Calculated properties

[DFT-PBEsol] Ti2CoRuPt2Al2 in C222: volume per atom = 13.9 Å³ per atom
[BEEF-vdW] MgSiPSb in I2_12_12_1, using the MgSiPAs cell parameters: minimum optical phonon frequency ω_min at the Γ point (imaginary modes negative) = 39.30 cm⁻¹
[DFT-r2SCAN] Nb3Au in Cmmm: density ρ = 11.15 g/cm³, avg. NN distance r_NN = 2.797 Å, lattice parameter a = 3.462 Å, lattice constant b = 4.394 Å, lattice constant c = 9.315 Å, average of the 14 shortest interatomic distances from the Au site = 3.030 Å
[DFT-HSE06] TlGaF4 in P4/mmm: density ρ = 6.112 g/cm³, lattice constant c = 6.449 Å, average of the 8 shortest interatomic distances from the Tl site = 3.044 Å